Calculated properties

1. rock-salt YAs [Fm-3m]: rSCAN (remark: without LO-TO splitting) highest zone-center phonon 177 cm⁻¹
2. Mo2SSe2Te [P3m1]: LDA lowest optical phonon at the zone centre (negative if imaginary) 28.38 cm⁻¹
3. Si₂VMo₂N₅ [R3m], -1.5% uniaxial strain along [0001]: r2SCAN density of states within about 0.2 eV of the Fermi level 0.440 states/eV per atom
4. ordered SnS₁.₅Se₀.₅ [Cm]: HSE06 (remark: doubtful: it includes the strain energy of another functional's geometry) energy relative to the P21/m order 1.314 meV/atom
5. half-Heusler TiNiSi: PBEsol formation energy -0.82 eV per atom
6. ordered BaZr₀.₅Hf₀.₅O₃ [P4/mmm], at 10 GPa: LDA volume 13.5 Å³ per atom
7. RuNiGeSi [P2₁/m], +4.5% biaxial strain in the (010) plane, other dimensions held: PBE mean distance to the nearest neighbour 2.446 Å, shortest distance from Ge to its first shell of neighbours 2.516 Å, longest distance from Ge to its first shell of neighbours 3.096 Å
8. MgCu₅S₃Se₃ [P3m1]: PET-MAD-S 1.6 (machine-learned potential) elastic constant C44 14.15 GPa, Poisson's ratio (Hill average) 0.390, longitudinal speed of sound in a polycrystal 4.576 km/s, transverse speed of sound in a polycrystal 1.942 km/s, elastic Debye temperature 242.9 K
9. Cs4ClBr3 [Cmmm], -1% biaxial strain in the (001) plane: PET-MAD-S 1.6 (machine-learned potential) volume 38.5 Å³ per atom
10. Mg2CdZn2O5 [R3m], +1.5% biaxial strain in the (10-10) plane: PET-OMAD-S (machine-learned potential) volume 12.8 Å³ per atom
11. Cd₃SeTe₂ [P3m1]: HSE06 calculated smallest direct gap 1.181 eV
12. Ba2BiNbO6 [Fm-3m]: r2SCAN electron effective mass 1.06 electron masses